Relaxed structures from a DFT study of SiH(NMe2)3 adsorbed on hydroxylated rutile SnO2(110), with 4.7 terminal OH and 4.7 bridging OH per nm²

They can include metastable forms and reference structures, such as a clean host or a free molecule. Learned potentials proposed many of the starting structures, and made any amorphous part.

A slab (C6H43N3O108SiSn48), relaxed in r2SCAN+rVV10 with the first 90 atoms held:
209
Lattice="11.7086 0 0 4.0184 10.9974 0 0 0 36" pbc="T T F"
H 0.828 0.143 5.003
H 3.453 1.976 5.006
H 6.062 3.806 5
H 8.692 5.643 5.003
H 11.317 7.475 5.007
H 13.927 9.304 5.001
O 2.922 1.295 5.444
O 5.537 3.125 5.444
O 8.164 4.962 5.444
O 10.786 6.794 5.445
O 13.402 8.622 5.445
O 4.319 10.459 5.444
H 6.565 1.755 5.693
H 9.187 3.588 5.692
H 11.807 5.422 5.694
H 2.718 7.256 5.695
H 5.341 9.089 5.694
H 7.963 10.921 5.693
O 7.095 1.01 6.107
O 9.716 2.843 6.107
O 12.337 4.676 6.109
O 3.249 6.51 6.108
O 5.871 8.343 6.108
O 8.492 10.176 6.108
O 9.669 0.12 7.24
O 12.29 1.953 7.241
O 3.202 3.786 7.242
O 5.824 5.619 7.24
O 8.445 7.452 7.241
O 11.066 9.284 7.242
Sn 2.659 1.777 7.392
Sn 5.279 3.61 7.392
Sn 7.901 5.443 7.391
Sn 10.522 7.275 7.392
Sn 13.143 9.109 7.392
Sn 4.056 10.942 7.392
Sn 8.5 1.793 7.465
Sn 11.122 3.626 7.466
Sn 2.034 5.459 7.466
Sn 4.655 7.292 7.465
Sn 7.277 9.125 7.465
Sn 9.898 10.958 7.466
O 4.719 1.633 7.638
O 7.339 3.466 7.635
O 9.961 5.299 7.638
O 12.582 7.132 7.638
O 3.494 8.965 7.635
O 6.116 10.798 7.637
O 7.262 0.776 8.745
O 9.883 2.609 8.745
O 12.504 4.442 8.746
O 3.417 6.274 8.745
O 6.038 8.107 8.745
O 8.659 9.94 8.746
O 11.658 0.071 9.449
O 2.571 1.904 9.449
O 5.192 3.738 9.449
O 7.813 5.571 9.449
O 10.434 7.403 9.45
O 13.056 9.236 9.45
Sn 1.314 0.911 10.747
O 5.114 1.058 10.712
Sn 3.936 2.744 10.747
O 7.735 2.891 10.712
Sn 6.556 4.577 10.747
O 10.356 4.724 10.713
Sn 9.178 6.41 10.747
O 12.977 6.557 10.713
Sn 11.799 8.243 10.747
O 3.89 8.39 10.713
Sn 14.42 10.076 10.748
O 6.511 10.223 10.714
Sn 7.173 0.904 10.802
Sn 9.794 2.737 10.802
Sn 12.415 4.57 10.802
Sn 3.328 6.403 10.802
Sn 5.949 8.236 10.802
Sn 8.57 10.069 10.803
O 9.226 0.759 10.857
O 11.847 2.592 10.857
O 2.76 4.425 10.857
O 5.381 6.258 10.858
O 8.002 8.091 10.858
O 10.623 9.924 10.857
O 2.657 1.782 12.054
O 5.278 3.615 12.054
O 7.899 5.448 12.054
O 10.52 7.28 12.055
O 13.141 9.114 12.055
O 4.054 10.947 12.054
O 7.125 0.974 12.855
O 9.756 2.808 12.863
O 12.368 4.633 12.865
O 3.283 6.469 12.864
O 5.899 8.3 12.864
O 8.518 10.134 12.859
Sn 5.844 0.011 14.136
Sn 11.697 0.015 14.097
O 9.641 0.165 14.093
Sn 2.609 1.847 14.096
Sn 8.471 1.848 14.134
O 12.261 1.996 14.108
Sn 5.236 3.677 14.096
O 3.181 3.825 14.114
Sn 7.854 5.515 14.097
O 5.799 5.659 14.112
Sn 10.473 7.346 14.097
O 8.418 7.497 14.101
Sn 13.096 9.179 14.095
O 11.039 9.331 14.096
O 4.668 1.692 14.231
O 7.293 3.529 14.23
Sn 11.088 3.679 14.172
O 9.91 5.362 14.231
Sn 13.708 5.508 14.158
O 12.53 7.196 14.241
Sn 4.623 7.343 14.166
O 3.444 9.028 14.233
Sn 7.239 9.175 14.153
O 6.064 10.86 14.236
O 7.193 0.888 15.473
O 9.788 2.695 15.506
O 12.446 4.521 15.493
O 3.361 6.348 15.485
O 5.991 8.205 15.497
O 8.596 10.05 15.486
O 11.61 0.141 16.195
O 2.548 1.932 16.201
O 5.199 3.737 16.2
O 7.79 5.605 16.2
O 10.374 7.474 16.191
O 13.006 9.319 16.188
O 3.852 8.46 17.327
Sn 3.892 2.801 17.445
O 10.303 4.785 17.366
O 12.934 6.613 17.355
Sn 11.775 8.273 17.436
Sn 14.392 10.115 17.449
Sn 7.144 0.939 17.482
Sn 1.272 0.959 17.464
O 5.097 1.135 17.522
Sn 9.75 2.799 17.541
Sn 6.525 4.637 17.459
Sn 12.363 4.63 17.535
Sn 3.278 6.474 17.519
Sn 9.145 6.463 17.468
Sn 5.899 8.301 17.538
Sn 8.544 10.118 17.51
O 6.499 10.3 17.461
O 7.657 2.915 17.589
O 11.814 2.62 17.722
O 2.723 4.46 17.729
O 5.358 6.298 17.699
O 10.623 9.957 17.693
O 9.184 0.789 17.822
O 7.975 8.133 17.786
O 2.655 1.79 18.882
O 5.218 3.705 18.872
O 7.905 5.441 18.874
O 10.547 7.257 18.862
O 13.182 9.041 18.852
O 4.085 10.895 18.859
H 13.704 8.276 19.232
H 4.599 10.133 19.249
H 3.137 1.069 19.325
H 8.422 4.707 19.282
H 11.063 6.499 19.256
H 4.739 4.383 19.372
O 11.991 5 19.528
O 3.026 6.838 19.518
O 5.456 8.622 19.53
O 9.577 3.251 19.572
O 8.57 10.477 19.596
H 5.777 0.217 19.774
H 10.413 3.686 19.824
H 3.84 7.277 19.817
O 6.664 0.808 19.879
H 12.821 5.257 19.953
H 6.263 8.722 20.046
H 8.659 9.631 20.052
H 13.312 10.748 20.359
H 8.974 2.195 20.523
H 11.545 9.39 20.609
H 4.659 2.191 20.696
H 10.666 0.729 20.87
C 9.681 0.37 21.163
N 8.787 1.545 21.373
Si 7.019 1.024 21.451
C 11.245 9.26 21.647
C 4.779 2.541 21.717
H 4.594 3.621 21.721
H 10.376 8.591 21.66
H 13.754 10.787 22.084
N 6.127 2.261 22.203
H 12.061 8.753 22.176
H 10.354 2.607 22.269
N 10.909 10.536 22.268
H 4.02 2.063 22.352
C 9.313 2.366 22.489
H 8.742 3.288 22.563
H 9.266 1.807 23.424
C 6.314 2.796 23.539
H 6.386 3.891 23.517
H 9.492 9.69 23.568
C 10.35 10.374 23.595
H 5.987 0.328 23.994
H 7.21 2.406 24.018
H 5.462 2.54 24.183
H 11.084 9.951 24.293

A slab (H24O108Sn48), relaxed in r2SCAN+rVV10 with the first 90 atoms held:
180
Lattice="11.7086 0 0 4.0184 10.9974 0 0 0 32" pbc="T T F"
H 0.828 0.143 5.003
H 3.453 1.976 5.006
H 6.062 3.806 5
H 8.692 5.643 5.003
H 11.317 7.475 5.007
H 13.927 9.304 5.001
O 2.922 1.295 5.444
O 5.537 3.125 5.444
O 8.164 4.962 5.444
O 10.786 6.794 5.445
O 13.402 8.622 5.445
O 4.319 10.459 5.444
H 6.565 1.755 5.693
H 9.187 3.588 5.692
H 11.807 5.422 5.694
H 2.718 7.256 5.695
H 5.341 9.089 5.694
H 7.963 10.921 5.693
O 7.095 1.01 6.107
O 9.716 2.843 6.107
O 12.337 4.676 6.109
O 3.249 6.51 6.108
O 5.871 8.343 6.108
O 8.492 10.176 6.108
O 9.669 0.12 7.24
O 12.29 1.953 7.241
O 3.202 3.786 7.242
O 5.824 5.619 7.24
O 8.445 7.452 7.241
O 11.066 9.284 7.242
Sn 2.659 1.777 7.392
Sn 5.279 3.61 7.392
Sn 7.901 5.443 7.391
Sn 10.522 7.275 7.392
Sn 13.143 9.109 7.392
Sn 4.056 10.942 7.392
Sn 8.5 1.793 7.465
Sn 11.122 3.626 7.466
Sn 2.034 5.459 7.466
Sn 4.655 7.292 7.465
Sn 7.277 9.125 7.465
Sn 9.898 10.958 7.466
O 4.719 1.633 7.638
O 7.339 3.466 7.635
O 9.961 5.299 7.638
O 12.582 7.132 7.638
O 3.494 8.965 7.635
O 6.116 10.798 7.637
O 7.262 0.776 8.745
O 9.883 2.609 8.745
O 12.504 4.442 8.746
O 3.417 6.274 8.745
O 6.038 8.107 8.745
O 8.659 9.94 8.746
O 11.658 0.071 9.449
O 2.571 1.904 9.449
O 5.192 3.738 9.449
O 7.813 5.571 9.449
O 10.434 7.403 9.45
O 13.056 9.236 9.45
Sn 1.314 0.911 10.747
O 5.114 1.058 10.712
Sn 3.936 2.744 10.747
O 7.735 2.891 10.712
Sn 6.556 4.577 10.747
O 10.356 4.724 10.713
Sn 9.178 6.41 10.747
O 12.977 6.557 10.713
Sn 11.799 8.243 10.747
O 3.89 8.39 10.713
Sn 14.42 10.076 10.748
O 6.511 10.223 10.714
Sn 7.173 0.904 10.802
Sn 9.794 2.737 10.802
Sn 12.415 4.57 10.802
Sn 3.328 6.403 10.802
Sn 5.949 8.236 10.802
Sn 8.57 10.069 10.803
O 9.226 0.759 10.857
O 11.847 2.592 10.857
O 2.76 4.425 10.857
O 5.381 6.258 10.858
O 8.002 8.091 10.858
O 10.623 9.924 10.857
O 2.657 1.782 12.054
O 5.278 3.615 12.054
O 7.899 5.448 12.054
O 10.52 7.28 12.055
O 13.141 9.114 12.055
O 4.054 10.947 12.054
O 12.366 4.636 12.847
O 3.281 6.471 12.847
O 5.902 8.305 12.846
O 8.529 10.142 12.85
O 7.124 0.974 12.853
O 9.742 2.802 12.851
O 12.26 1.998 14.047
O 8.418 7.496 14.046
Sn 11.697 0.018 14.1
O 9.644 0.164 14.052
Sn 2.606 1.851 14.097
Sn 5.232 3.68 14.1
O 3.179 3.83 14.054
Sn 7.852 5.518 14.096
O 5.797 5.661 14.054
Sn 10.472 7.349 14.099
Sn 7.245 9.18 14.15
Sn 13.093 9.183 14.1
O 11.04 9.328 14.054
Sn 5.85 0.015 14.172
O 4.664 1.698 14.191
Sn 8.464 1.841 14.166
O 7.289 3.532 14.194
Sn 11.083 3.677 14.156
O 9.909 5.363 14.178
Sn 13.707 5.509 14.15
O 12.532 7.195 14.186
Sn 4.624 7.345 14.151
O 3.444 9.028 14.185
O 6.064 10.863 14.18
O 3.366 6.348 15.447
O 5.987 8.189 15.448
O 7.207 0.864 15.473
O 9.817 2.701 15.461
O 12.45 4.519 15.451
O 8.593 10.027 15.455
O 11.623 0.136 16.154
O 2.514 1.97 16.153
O 5.159 3.79 16.163
O 7.776 5.635 16.153
O 10.389 7.452 16.151
O 13.016 9.296 16.154
O 5.082 1.143 17.283
O 7.67 2.949 17.348
O 10.314 4.792 17.27
O 12.94 6.624 17.277
O 3.851 8.461 17.268
O 6.471 10.293 17.282
Sn 1.278 0.959 17.445
Sn 3.894 2.782 17.419
Sn 6.532 4.631 17.423
Sn 9.145 6.459 17.442
Sn 11.762 8.287 17.426
Sn 14.388 10.126 17.429
Sn 9.74 2.808 17.523
Sn 12.361 4.64 17.508
Sn 3.279 6.478 17.495
Sn 5.902 8.312 17.505
Sn 8.523 10.145 17.515
O 9.221 0.803 17.62
Sn 7.129 0.955 17.558
O 5.361 6.303 17.644
O 10.579 9.934 17.583
O 11.819 2.631 17.662
O 2.724 4.461 17.659
O 7.971 8.129 17.661
O 2.692 1.742 18.797
O 5.246 3.657 18.794
O 7.921 5.408 18.799
O 10.549 7.24 18.795
O 13.165 9.072 18.787
O 4.079 10.903 18.799
H 3.223 0.988 19.201
H 8.441 4.65 19.209
H 11.064 6.487 19.21
H 13.671 8.33 19.214
H 4.594 10.152 19.213
O 6.897 0.974 19.523
O 9.401 3.238 19.468
H 4.841 4.222 19.464
O 12.001 5.047 19.461
O 3 6.835 19.466
O 5.522 8.69 19.46
O 8.194 10.572 19.461
H 3.808 7.229 19.831
H 7.585 1.5 19.949
H 10.226 3.514 19.892
H 12.819 5.304 19.908
H 6.337 8.931 19.922
H 9.027 10.88 19.855
